1. Hf6NZr2 (Fm-3m, cubic), (111) surface, slab thickness = 10.3 Å: r²SCAN+SOC DOS near EF (about ±0.2 eV) 1.244 states/eV per atom
2. Mo2BC (molybdenum borocarbide) (Cmcm, orthorhombic): BEEF-vdW DOS near EF (about ±0.2 eV) 0.389 states/eV per atom
3. Au3Cu (I4/mmm, tetragonal), (100) surface, slab thickness = 4.0 Å: r2SCAN DOS near EF (about ±0.2 eV) 0.351 states/eV per atom
4. C4VWZr2, (11-20) thin film, approx. thickness 8 Å, Nb instead of the outermost Zr: r2SCAN (remark: doubtful: the cells may differ in a second way, such as a distortion that only some of them made, so their differences needn't come from the stated change) DOS near EF (about ±0.2 eV) 0.438 states/eV per atom